We ran ωB97M-V//ωB97X-D3(BJ) on the gas-phase dissociative ionization e⁻ + BH2(SMe) → BH(SMe)⁺ + H + 2 e⁻ (remark: not checked against measurements) and found that its thermochemical threshold energy at 0 K is 11.47 eV.

We ran CCSD(T)//PBE0-D3(BJ) on the gas-phase reaction Pt(acac)2 + HF → PtF(acac) + Hacac (acac: acetylacetonato) (remark: not checked against measurements; the saddle lies below the separated products; a lower saddle may have been missed; the barrier from the reactants' complex may be much higher) and found that its activation enthalpy at 298 K (one step, from separated reactants) is 115.9 kJ/mol.

We ran LAK + Boltzmann transport with a constant relaxation time on orthorhombic Y3Cu4Ge4 (Immm, No. 71) (r2SCAN structure, axes a < b < c) (remark: the same calculation in r2SCAN missed its lab check on Hall coefficients for a constant mean free path; so anisotropic that a polycrystal's value can lie far from the mean) and found that its ordinary weak-field Hall coefficient at 295 K (negative if electron-like) (field along a) is 5.00 ×10⁻¹⁰ m³/C, its ordinary weak-field Hall coefficient at 295 K (negative if electron-like) (field along b) is 1.23 ×10⁻¹⁰ m³/C, its ordinary weak-field Hall coefficient at 295 K (negative if electron-like) (field along c) is 9.41 ×10⁻¹⁰ m³/C and its ordinary weak-field Hall coefficient at 295 K (negative if electron-like) (averaged over directions) is 5.21 ×10⁻¹⁰ m³/C.

We ran r2SCAN ΔSCF on HSE06 geometries on a Ga atom (bonded to 4 N at 1.90 to 1.93 Å; 1.9 Å from the defect's centre; 1.5 Å into the GaN from the interface at the N face (000-1) of GaN) at an N dangling bond (backed by three Ga) (charge 0; spin moment 1 μB; 1.0 Å into the GaN from the interface at the N face (000-1) of GaN) in a stack of SiO2 on the polar faces of GaN (remark: atoms' shifts narrowly missed their lab check; one small model of the interface; the mean of any spin-split line) and found that its core-level Ga 2p binding-energy shift (relative to the mean line inside the GaN without the defect) is -0.10 eV.

We ran GGA-PBEsol on Cu-Al divacancy in orthorhombic Cu3Al (Pmmn, No. 59) (with the a axis shorter than b) (remark: not checked against measurements; its lowest form is 2 × Cu vacancy plus Cu on Al's site) and found that its binding energy (positive if they attract) (2 × Cu vacancy and Cu on Al's site) is 0.06 eV.

When the reaction O-H* + Hf(NEtMe)4 → O-Hf(NEtMe)3* + HNEtMe (Hf(NEtMe)4 = tetrakis(ethylmethylamido)hafnium) on OH-terminated a-MoO3 (4.1 OH/nm²) as a model for molybdenum native oxide (1.46 nm² cell, gas at 10 Pa) is calculated with transition-state theory on r2SCAN+rVV10 (remark: not checked against measurements; an upper limit; one patch of a glass that a learned potential made), the Arrhenius activation energy of desorption of the gaseous product (250 °C) is 0.63 eV, the log10 of the prefactor of desorption of the gaseous product in s⁻¹ (250 °C) is 18.4 and the log10 of the rate constant of desorption of the gaseous product in s⁻¹ (250 °C) is 12.4.

When the asymmetric 52.2° grain boundary (5 -11 3)/(-5 -9 7) (Σ31) in bcc Mo is calculated with PBEsol + Landauer transport (remark: the same calculation in r2SCAN missed its lab check; may not be converged), the specific resistance is 0.870 fΩ m², the mean electron reflection probability (incident from the (5 -11 3) grain) is 52.2 %, the mean electron reflection probability (incident from the (-5 -9 7) grain) is 51.8 % and the Landauer conductance per area is 0.5974 ×10¹⁵ S/m².

When N(CH3)3 adsorbed on Al/Ni-terminated NiAl(110) is calculated with rev-vdW-DF2, the zero-point energy change on adsorption is 0.07 eV, the net Bader charge on the adsorbate is -0.09 e, the work function change on adsorption (one adsorbate per 0.94 nm²) is -1.22 eV and the highest harmonic wavenumber of the adsorbate is 3018 cm-1.

When gaseous HfCpH⁻ (doublet, anion of: (cyclopentadienyl)hydridohafnium) is calculated with PBE0-D3(BJ)//ωB97X-D3(BJ), the electronic energy of the quartet relative to the doublet is 0.13 eV.

We ran HSE on Pca2₁ HfO2 with 6.25% Sc on cation sites, compensated by vacancies on 1.56% of O sites (stress-free, one quasi-random Hf30Sc2O63 cell, single domain, axis 1 the long one and 3 along the polarization as counted from fluorite) (remark: not checked against measurements) and found that its elastic constant C11 is 368 GPa, its elastic constant C22 is 409 GPa, its elastic constant C33 is 411 GPa, its elastic constant C23 is 132 GPa, its elastic constant C13 is 106 GPa and its elastic constant C12 is 141 GPa.

When a free-standing (111) film of 8 cation layers cut from non-polar orthorhombic (Pbcn) HfO2 (indexed on a 4.9 × 5.7 × 5.2 Å cell, bare) is calculated with r2SCAN+rVV10 (remark: not checked against measurements), the effective coordination number in cation layer 1 (counted from the surface, mean of both faces) is 4.9, the effective coordination number in cation layer 2 (counted from the surface, mean of both faces) is 5.9, the effective coordination number in cation layer 3 (counted from the surface, mean of both faces) is 5.9 and the effective coordination number in cation layer 4 (counted from the surface, mean of both faces) is 5.9.

When H_i in amorphous InGaZnO4 with a low mass density of 4.75 g/cm³ (Fermi level at the conduction band minimum, against ½H2) is calculated with HSE06 (relaxed in HSE06) (remark: a learned potential made the glass; the activation energy is too high, to judge by measurements), the standard deviation over samples of the lowest formation energy plus long-range migration barrier (charge +1) is 0.10 eV.